First-principles data

At the GGA-PBEsol level, Sb-site Si (Si_Sb) (next to 4 Ga) in rhombohedral Al2Ga3P3Sb2 (space group R3m, rhombohedral) (1 out of 8) shows a density of states within about 0.4 eV of the Fermi level of 0.077 states/eV per atom.